Simulation summary

We ran DFT-HSE06 on U2Ru2Sn (#127) and found that its density of states within about 0.2 eV of the Fermi energy is 0.345 states/eV per atom.